Computed values

monoclinic NaVCl₂F₄ (space group C2/m)
functional: DFT-HSE06
computed band-gap energy: 2.63 eV

PmBiPa2O8 (space group Pmmm)
functional: DFT-HSE06
remark: 4f levels left out
computed band-gap energy: 3.14 eV

monoclinic SrV₃O₈ (space group C2/m)
functional: DFT-HSE06
computed band-gap energy: 2.40 eV

monoclinic Na₂YBiS₄ (space group P2/m)
functional: DFT-HSE06
computed band-gap energy: 2.72 eV

monoclinic LaYBr₆ (space group C2/m)
functional: DFT-HSE06
computed band-gap energy: 4.50 eV

orthorhombic barium manganese fluoride (space group Cmc2₁)
functional: DFT-HSE06
computed band-gap energy: 5.26 eV

trigonal Ca₂PtZn₆ (space group P3̄m1)
functional: DFT-r2SCAN
computed band-gap energy: 0.00 eV

tetragonal K₂ZrWN₄ (space group I4̄)
functional: DFT-r2SCAN
computed band-gap energy: 2.84 eV

rhombohedral NiIn₂TiO₆ (space group R3)
functional: r2SCAN+U
computed band-gap energy: 2.91 eV

Ca2Cu2SbAs (space group P-6m2)
functional: DFT-HSE06
computed band-gap energy: 0.32 eV

monoclinic BTO (space group C2/c)
functional: DFT-HSE06
computed band-gap energy: 5.81 eV
experiment: BaTiO3 (perovskite, P4mm): band gap 3.3 eV (approximate)

Sr2PtO3 (space group Immm)
functional: DFT-HSE06
computed band-gap energy: 2.06 eV

monoclinic RbHS₃ (space group P2₁)
functional: DFT-HSE06
computed band-gap energy: 2.98 eV

CsRb2NpBr6 (space group P21/c)
functional: r2SCAN+U
computed band-gap energy: 2.86 eV

AgPF6 (space group R-3m)
functional: DFT-HSE06
computed band-gap energy: 5.80 eV

olivine-type LiScSiO₄
functional: GW (G₀W₀@r2SCAN)
computed band-gap energy: 8.13 eV